Calculations on ReIrSi₂ in P2₁ with DFT (r2SCAN) yield a bulk modulus of 206 GPa.

With r²SCAN+rVV10, we obtain for Cs₂HgGeSe₄ in C2/c a magnetic moment of 0.00 μB per atom.